gaseous Ir(SiH3)(CO)⁻, doublet, anion of: carbonyl(silyl)iridium | ωB97X-D3(BJ) | Hirshfeld charge on the Ir atom -0.28 e | Hirshfeld charge on the silyl ligand -0.45 e | Hirshfeld charge on the carbonyl ligand -0.28 e | Hirshfeld spin population on the Ir atom 1.04 | Hirshfeld spin population on the silyl ligand 0.01 | Hirshfeld spin population on the carbonyl ligand -0.05
monoclinic (P21/c) Hf0.75Zr0.25O2 with Sr on 3.12% of the cation sites and compensating vacancies on 1.56% of the O sites, stress-free, one quasi-random Hf23Zr8SrO63 cell | r2SCAN+rVV10 | mean Bader charge of Sr 1.59 e | mean Bader charge of Hf 2.72 e | mean Bader charge of Zr 2.68 e | mean Bader charge of O -1.36 e